DFT results

Ag₂Al₂La (I4/mmm) / r²SCAN+SOC / mean atomic volume 21.5 Å^3/atom
InGa3PSb3 (Pmm2) / r²SCAN+D3(BJ) / mean atomic volume 27.6 Å^3/atom
CGe₃ (P3m1), -0.8% (101̄0) biaxial strain / r2SCAN / cell parameter along the c axis 6.037 Å / ρ 5.641 g/cm^3 / average distance from each atom to its closest neighbor 2.116 Å / min. Ge–1NN distance 1.997 Å / maximum first-shell Ge–neighbour separation r_max 2.425 Å / strain along the (101̄0) plane normal 0.475 %
Pb5Se4Te (R-3m), +1% biaxial strain in the (0001) plane / GFN1-xTB (tight binding) / mean atomic volume 26.9 Å^3/atom
Ga₄N₅Sc (I4/m) / PBEsol / calculated electronic band gap 1.49 eV
CdHg3Te4 (R3m) / PBEsol / minimum optical phonon frequency ω_min at the Γ point (imaginary modes negative) 18.25 cm^-1
CNTiV (R3m) / r2SCAN / electronic density of states near the Fermi level (within about 0.2 eV) 0.411 states/eV per atom / Fermi-surface average of vF 4.365 10⁵ m/s
Br₂CoF₂Ni (Pm) / PET-OMat-S (machine-learned potential) (remark: doubtful: it includes the strain energy of another functional's geometry) / excess enthalpy over a mechanical mixture of P21/m CoFBr and P21/m NiFBr -0.433 meV per atom
beta-cristobalite AlPO4 (F-43m) / SCAN / ΔEf -2.94 eV/atom [lab value: AlPO4 (hexagonal, P3121): formation enthalpy = -1734 kJ/mol, or -2.995 eV/atom (298.15 K)]
Be₄CsP₃ (P4/mmm) / HSE06 / calculated electronic band gap 1.50 eV
GaInSe₂ (Pmn2₁) / LDA / effective mass of electrons 0.16 m_e
C₄Hf₃Ta (Pmmm) / PBEsol / Debye characteristic temperature from elastic data 572.0 K
GeSSn₂Te₂ (P3m1), external pressure of 2 GPa / r2SCAN (remark: without LO-TO splitting) / highest phonon wavenumber at q = 0 (without LO–TO splitting) 207 cm^-1
Nb₃Ta₂W (R3̄m) / PBEsol / incompressibility 211 GPa
Al₂O₆W (P3̄1m), -2.4% (0001) biaxial strain / r²SCAN+D3(BJ)-ATM (remark: without LO-TO splitting) / highest phonon wavenumber at q = 0 (without LO–TO splitting) 915 cm^-1
Al₅As₄Bi₃In₂ (R3m) / r2SCAN / minimum optical phonon frequency ω_min at the Γ point (imaginary modes negative) 18.16 cm^-1
BeCdGeS3O (P1), +2% biaxial strain in the (010) plane / r2SCAN / static dielectric constant 9.4
I₆LiNaZn₂ (Cm) / r²SCAN+D3(BJ) (remark: doubtful) / mh* (harmonic average over directions) 0.796 m_e
Hf₃Sn₂Zr (P4̄m2), (001) biaxial strain, ε∥ = -1.5%, ε⊥ = 0 / PBEsol / minimum optical phonon frequency ω_min at the Γ point (imaginary modes negative) 64.69 cm^-1
CNb₂Pd (R3̄m) / r2SCAN / electronic density of states near the Fermi level (within about 0.2 eV) 0.657 states/eV per atom / Fermi-surface average of vF 4.262 10⁵ m/s
AsBaF (Cmcm), -1% (001) biaxial strain / r²SCAN+SOC (remark: doubtful) / electronic density of states near the Fermi level (within about 0.2 eV) 0.160 states/eV per atom
Sc2ZrIn (Pmmm) / r2SCAN (remark: doubtful: the average over energy may be far from the value at the Fermi level itself, and can even change the other way) / electronic density of states near the Fermi level (within about 0.2 eV) 1.063 states/eV per atom
Cd₃Te₄Zn (Amm2) / PBEsol / mean atomic volume 32.5 Å^3/atom
BaPdO3 (P63/mmc) / PBEsol / effective mass of electrons 0.96 m_e